First-principles data

crystal & space group & theory & D(E) averaged from about 0.2 eV below to about 0.2 eV above E$_F$ [states/eV per atom] & maximum local spin moment [Bohr magnetons] & largest orbital moment magnitude on any atom [Bohr magnetons] \\
\hline
FeRh2In & P4/mmm & r2SCAN+SOC & 0.586 & 3.417 & 0.044 \\